First-principles data

When Ge(100)-(2×1) surface with every dimer terminated by one H per atom, loaded with 1.6 HCl/nm² (1.28 nm² cell) is calculated with r²SCAN+rVV10 (remark: a rebuilt layer, which a real surface needn't reach; this method missed its lab check on level shifts), the highest occupied level of the slab's upper half (relative to vacuum) is -5.46 eV and the lowest unoccupied level of the slab's upper half (relative to vacuum) is -3.90 eV.
When the complex formed by Si substituting for Y and an O-site vacancy in cubic Y2O3 in Ia-3 (charge +1, on the Y site with 6 O at 2.25 to 2.33 Å, atom: Si with 3 O at 1.73 to 1.74 Å, part of the defect) is calculated with r²SCAN ΔSCF (remark: such values missed their lab check; the frozen core may make Si's shifts 10 to 20% too large), the core-level Si 2p binding-energy shift (relative to Si on Y's site at charge +1) is -1.52 eV, the initial-state part of the Si 2p shift (relative to Si on Y's site at charge +1) is -0.57 eV and the final-state (screening) part of the Si 2p shift (relative to Si on Y's site at charge +1) is -0.95 eV.
We ran r²SCAN molecular dynamics on one impact of a neutral 50 eV Ar atom on chlorinated m-HfO2(-111) with 2.3 singly coordinated and 6.9 bridging Cl per nm² (incident along the normal, aimed at a point 0.1 Å from the middle of the widest gap between the top atoms, on a line that passes 0.14 Å from O 0.6 Å below the top and 1.89 Å from Hf 0.1 Å below the top, slab at 0 K, depths below the host's highest atom, negative above it) (remark: the slab is thin for this impact; one trajectory, not a mean) and found that its depth of the projectile (at 26.9 fs) is -0.93 Å, its depth of the projectile (at 30.2 fs) is -0.55 Å, its depth of the projectile (at 62.5 fs) is 1.49 Å, its depth of the projectile (at 102.2 fs) is 3.36 Å, its depth of the projectile (at 207.8 fs) is 2.39 Å and its depth of the projectile (at 330.8 fs) is 0.90 Å.
We ran r²SCAN with half a core hole on the mean spectrum of 8 random O atoms in gallium zinc oxide (amorphous, 1 Ga per 1 Zn) (defect-free, quenched sample 6, 1 eV broadening, energy scale calibrated to ZnO's measured peak) (remark: not checked against measurements; a learned potential made the glass) and found that its peak cross-section of the O K-edge absorption (1st of 2 peaks) is 1.12 Mb and its peak cross-section of the O K-edge absorption (2nd of 2 peaks) is 1.16 Mb.
We ran r²SCAN+rVV10 on the reaction O-SnCl3* + H2O → O-SnCl2(OH)* + HCl (co-reactant's ligand exchange; following O-H* + SnCl4 → O-SnCl3* + HCl; the grafted Sn is bonded to one O of the surface) on hydroxylated α-cristobalite SiO2(101) (single silanols, 4.9 OH/nm²) (1.63 nm² cell) (remark: charges from the smooth valence density) and found that its Bader charge of the reacting Sn atom at the transition state is 2.26 e and its Bader charge of the reacting Cl atom at the transition state is -0.50 e.
When a top Cr atom (originally bonded to 5 F) carrying 3 CH3 (the surface has 3 F fewer) on CrF3(01-12) at its fivefold site (1.27 nm² cell) is calculated with r²SCAN+rVV10 (remark: a state may be metastable; includes a rearrangement of the surface), the Bader charge of the Cr atom is 1.62 e, the total Bader charge of the ligands is -1.01 e, the outward displacement of the Cr atom is 1.46 Å, the length of the Cr atom's shortest bond to the surface is 1.88 Å and the number of the Cr atom's remaining bonds to the surface is 2.
When the elementary step Ir(CH2CHCH2)(CO)3* + * → Ir(CO)3* + CH2CHCH2* on Ir(100) is calculated with optB88-vdW//rev-vdW-DF2 (remark: this method puts whole depositions too far uphill), the reaction energy (each species adsorbed separately) is -0.49 eV.
We ran r²SCAN on an O atom (bonded to 2 In, 1 Ga and 1 Zn; 3.89 Å from the defect) at an O vacancy (charge 0; the missing O was bonded to 1 In and 2 Zn; nearest metals Zn at 1.9 Å, Zn at 2.0 Å, Ga at 2.7 Å, In at 2.7 Å and Zn at 3.5 Å) in amorphous In-Ga-Zn oxide (In:Ga:Zn = 1:1:2) (remark: such values missed their lab check; a learned potential made the glass) and found that its quadrupole coupling C_Q of ¹⁷O is -1.89 MHz and its field-gradient asymmetry η is 0.82.
We ran LAK on r²SCAN+rVV10 geometries on 2H-WSe2 (space group P63/mmc) doped with 2.0×10²¹ cm⁻³ bromine occupying 6.25% of the selenium sites (bulk layered crystal, periodic array of neutral dopants, at the undoped r2SCAN+rVV10 lattice, no spin-orbit coupling) (remark: not checked against measurements) and found that its energy of the conduction valley at 0.25 of the way from K to H relative to the band edge (undoped host) is 0.263 eV, its change on doping in the energy of the conduction valley at 0.25 of the way from K to H relative to the band edge is 0.266 eV, its depth of the valence valley at K below the valence band edge (undoped host) is 0.223 eV and its change on doping in the depth of the valence valley at K below the valence band edge is -0.053 eV.
When a Zn atom (with a share of the trapped electrons; neighbours O at 1.92, 2.03 and 2.25 Å; nearest metal Ga at 2.37 Å; 2.36 Å from the defect) at interstitial H (charge -1; as a hydroxyl; nearest metals Zn at 2.3 Å, Zn at 2.4 Å, Zn at 2.4 Å, Zn at 2.7 Å and Ga at 2.9 Å) in gallium zinc oxide (amorphous, 1 Ga per 2 Zn) is calculated with r²SCAN (remark: such values missed their lab check; a learned potential made the glass; it may ionize in a larger cell; metals trap two of the electrons, and in HSE06 such forms are almost never as stable as charge +1; includes a lasting rearrangement of the glass), the quadrupole coupling C_Q of ⁶⁷Zn is -26.1 MHz and the field-gradient asymmetry η is 0.74.
We ran r²SCAN+rVV10 on the reaction AlCl2* → AlCl* + Cl* (decomposition of an adsorbed fragment; the group's Cl moves to a surface Si atom that is two bonds from its site, and its Al atom bonds to a surface Si atom that is bonded to its site) at the two atoms of one dimer (Si-AlCl2 and Si-Cl) on otherwise clean pseudomorphic Si0.5Ge0.5(001)-2×1 on Si (−2.0% in-plane strain) (2.36 nm² cell) (remark: not checked against measurements; one random arrangement of the alloy; the surface rearranged as it relaxed) and found that its reaction energy is 0.06 eV and its reaction energy (to the product, at the best site found) is -0.28 eV.
When solid Cr(C6H6FN)(CO)3 (C6H6FN has SMILES Nc1ccc(F)cc1) (molecular crystal, space group Pnma, 4 formula units per primitive cell) is calculated with r²SCAN+rVV10//rev-vdW-DF2 (remark: the same calculation in rev-vdW-DF2 missed its lab check on differences between like compounds), the static sublimation energy (no vibrations) is 138.7 kJ/mol and the sublimation enthalpy at 298 K is 132.1 kJ/mol.
When a Ga atom (with a share of the trapped electrons; neighbours O at 1.87, 1.89 and 1.94 Å; nearest metal Ga at 2.43 Å; 1.31 Å from the defect) at an O vacancy (charge 0; the missing O was bonded to 3 Ga; nearest metals Ga at 1.3 Å, Ga at 1.8 Å, Ga at 2.9 Å, Zn at 3.4 Å and Ga at 3.5 Å) in gallium zinc oxide (amorphous, 2 Ga per 1 Zn) is calculated with LAK ΔSCF on r²SCAN geometries (remark: not checked against measurements; a learned potential made the glass; includes a lasting rearrangement of the glass), the core-level Ga 2p binding-energy shift (relative to its element's mean in the defect-free film) is -0.60 eV.
We ran r²SCAN with semicore states on an O atom (bonded to 4 In at 2.11 to 2.52 Å) in amorphous oxide with a metal composition of In:Ga:Zn = 3:1:1 (defect-free, quenched sample 8) (remark: such values missed their lab check; a learned potential made the glass) and found that its quadrupole coupling C_Q of ¹⁷O is 3.10 MHz.
We ran transition-state theory on HSE06-D3(BJ) on r²SCAN+rVV10 geometries on a single F atom with free-standing graphene containing a 21.8° tilt boundary of 5- and 7-membered rings (remark: not checked against measurements; bonds of the sheet break open; the atom probably desorbs more easily than it passes; rough, by a factor of ten or more; no tunnelling) and found that its log10 of the rate of crossing the barrier through the sheet in s⁻¹ (from where it lands, 25 °C) is -77.4 and its log10 of the rate of crossing the barrier through the sheet in s⁻¹ (from where it lands, 400 °C) is -27.4.
When substitutional C on an O site near the amorphous HfO2/amorphous InGa3Zn2O8 interface (0.1 Å into the amorphous HfO2 from interface 1) is calculated with TASK (remark: one site in one model; one charge is only metastable; includes a wider rearrangement of the stack; the same calculation in HSE06 missed its lab check), the transition level above valence band of amorphous InGa3Zn2O8 (0/-1) is 3.38 eV.
When a Ga atom (bonded to 5 O; 2.57 Å from the defect) at interstitial H (charge -1; as a hydroxyl; nearest metals Ga at 2.6 Å, Ga at 2.6 Å, Ga at 2.8 Å, Ga at 2.8 Å and In at 3.0 Å) in amorphous In-Ga oxide (In:Ga = 1:5) is calculated with r²SCAN (remark: such values missed their lab check; a learned potential made the glass; the structure isn't a minimum in HSE06; metals trap two of the electrons, and in HSE06 such forms are almost never as stable as charge +1; includes a lasting rearrangement of the glass), the quadrupole coupling C_Q of ⁷¹Ga is 16.0 MHz and the field-gradient asymmetry η is 0.28.
We ran DD-PBE0 on r²SCAN+rVV10 geometries on TiO2:Pb,H (rutile, 1 Pb_Ti + 2 H_i in 16 f.u.) (lowest arrangement found, stress-free, space group P1) (remark: not checked against measurements; the rutile cell can't hold a distortion that may lower it) and found that its theoretical band gap is 1.80 eV.
When an O atom (bonded to 1 In and 3 Zn at 1.95 to 2.27 Å) in amorphous In-Zn oxide (In:Zn = 1:2) (defect-free, quenched sample 3) is calculated with r²SCAN with semicore states (remark: such values missed their lab check; a learned potential made the glass), the quadrupole coupling C_Q of ¹⁷O is -2.40 MHz.
We ran r²SCAN+rVV10//rev-vdW-DF2 on H on tetragonal WSi2(112), Si-terminated and precovered with 7.2 H adatoms/nm² (1.24 nm² cell) (remark: the same calculation in rev-vdW-DF2 missed its lab check on clean surfaces; the layer rearranges into a higher form than its reference, and a lower one may exist) and found that its formation energy (against H2(g)) is -0.44 eV and its change in adsorption energy from the clean surface (positive if weaker) is 0.24 eV.
When the reaction N-H* + Ta(NtBu)(NMe2)3 → N-Ta(NtBu)(NMe2)2* + HNMe2 (first ligand exchange) on β-Si3N4(0001) surface with 6.0 NH2/nm² and 6.0 NH/nm² (1.50 nm² cell) is calculated with HSE06-D3(BJ)//r²SCAN+rVV10 with a ωB97M-V cluster correction (remark: r2SCAN+rVV10 missed its lab check on barriers), the activation barrier (from the adsorbed state) is 0.78 eV, the transition-state energy (relative to the separated reactants) is -0.18 eV, the reverse barrier (from the adsorbed products) is 0.78 eV and the overall barrier (largest rise from any state to a later one, desorption included) is 0.78 eV.
We ran HSE06 on r²SCAN+rVV10 geometries on α-PbO2-type TiO2 with 1 Gd for Ti and 1 F for O in 16 formula units (lowest arrangement found, stress-free, space group P1) (remark: not checked against measurements; the α-PbO2-type cell is partly reconstructed; the α-PbO2-type cell's phonons weren't tested; 4f levels left out) and found that its theoretical band gap is 4.33 eV.
We ran r²SCAN on the recoil ejection of AlF from the surface of reconstructed F-terminated amorphous Al2O3 (kick along the outward normal to the group AlF as a whole with ligands that it shared with its neighbours, which has 4 Al-O, 1 Al-F and 1 F-Al bonds to the surface and whose Al lies 2.99 Å below the highest atom, 1.11 nm² cell at 0 K) (remark: not checked against measurements; a learned potential made the glass) and found that its frozen-atom removal energy (to take neutral AlF far away with every atom frozen) is 13.43 eV.
We ran ωB97M-V/SMD//B3LYP-D4 on the intermediate in the aqueous cleavage of the Si-Ge bond of SiH2-Ge on an edge of a ten-atom cage cut from silicon and capped with H, as on a (100) face, with Si elsewhere (a cluster model of SiGe) by water (3 further explicit waters, in pure water, direct path with no adduct; at this point: with the bond broken and a new group on the center) and found that its intrinsic atomic orbital charge on the central Si is 0.87 e, its intrinsic atomic orbital charge on the leaving Ge is -0.47 e and its Si-O Wiberg bond order (new bond) is 0.72.
When isolated Ni_ad on Cu(100) (biaxial tension, ε = 1.5%) is calculated with r²SCAN+rVV10, the distance to the nearest Cu atom (at the easiest hop's saddle) is 2.27 Å, the height above the clean surface's outermost atom (at the easiest hop's saddle) is 1.75 Å, the Bader charge (at the easiest hop's saddle) is 0.07 e and the magnitude of its Hirshfeld spin moment (at the easiest hop's saddle) is 1.08 μB.
When an O vacancy in amorphous In-Ga-Sn-Zn oxide (In:Ga:Sn:Zn = 2:1:1:2) (mean over sites) is calculated with HISS (remark: a learned potential made the glass; not checked against measurements; some of its traps are shallow in r2SCAN, and may ionise in a larger cell), the transition level below conduction band (+2/0) is -0.03 eV, the transition level below conduction band (+2/0, after any downhill hop at each charge) is -0.23 eV and the transition level below conduction band (+2/0, with both charges kept at one site) is 0.12 eV.
We ran HSE06 on r²SCAN geometries on an In atom (bonded to 4 O and 1 H; to 5 O without the defect; 2.00 Å from the defect) at an O vacancy holding one H (charge +1; as H on metal; the missing O was bonded to 3 In and 1 Zn; nearest metals In at 2.2 Å, In at 2.3 Å, Zn at 2.7 Å, In at 2.7 Å and Zn at 3.6 Å) in amorphous In-Ga-Zn oxide (In:Ga:Zn = 10:1:1) (remark: such values missed their lab check, which had only other elements; a learned potential made the glass) and found that its quadrupole coupling C_Q of ¹¹⁵In is 150 MHz.
When [Cu(C6H6NO6)(H2O)2]⁻ in aqueous solution (octahedral, doublet, ligand bound by 1 amine N and 3 carboxyl O; ligand, in any protonation state: nitrilotriacetate) is calculated with ωB97M-V/SMD//B3LYP-D4 with no outer waters, the intrinsic atomic orbital charge on Cu is 1.38 e, the intrinsic atomic orbital charge on the nitrilotriacetate ligand is -2.50 e, the mean intrinsic atomic orbital charge per water ligand is 0.06 e, the intrinsic atomic orbital charge on the most positive H is 0.438 e and the spin population on Cu is 0.73.
When interstitial Al in wurtzite AlN in P63mc (net spin 1 μB at charge 0 and 0 μB at charge -1, in a metastable form at charge -1) is calculated with HISS (remark: such values missed their lab check), the emission width at 0 K (hole capture at charge -1) is 0.56 eV.
When a Zr atom (bonded to 4 Cl, and to 3 O of the surface) of intact adsorbed ZrCl4 on hydroxylated anatase TiO2(001) slab with 4.7 terminally bound OH per nm² of surface (coverage 0.78 per nm²) is calculated with r²SCAN ΔSCF on r²SCAN+rVV10 geometries (remark: not checked against measurements; the real surface's full reconstruction is left out; less sure for a transition metal in a compound), the core-level Zr 3d5/2 binding-energy shift (relative to Zr bonded to 4 Cl in gaseous ZrCl4) is -1.49 eV, the initial-state part of the Zr 3d5/2 shift (relative to Zr bonded to 4 Cl in gaseous ZrCl4) is -0.06 eV and the final-state (screening) part of the Zr 3d5/2 shift (relative to Zr bonded to 4 Cl in gaseous ZrCl4) is -1.43 eV.
We ran PBEsol on r²SCAN geometries on Zn substituting for N in hexagonal TaN in P-6m2 (rich limits set by the pure elements or spontaneous vacancies, ignoring other compounds) (remark: not checked against measurements; may not be converged with the cell's size) and found that its solution energy (Ta-rich, Zn from bulk Zn) is 6.63 eV and its solution energy (N-rich, Zn from bulk Zn) is 9.30 eV.
We ran ωB97M-V//ωB97X-D3(BJ) on gaseous ZrCl2(hmds) (name: (bis(trimethylsilyl)amido)dichlorozirconium) (remark: not checked against measurements) and found that its adiabatic electron affinity is 1.09 eV.